Simulation summary

According to PBE, the (001) surface of SnS2 [Fd-3m] (7.8 Å film) has a theoretical smallest direct gap of 1.018 eV. As measured, bulk SnS2 (CdI2 type, P-3m1) has a smallest direct gap of 2.88 eV (single crystal, forbidden direct transitions, optical absorption).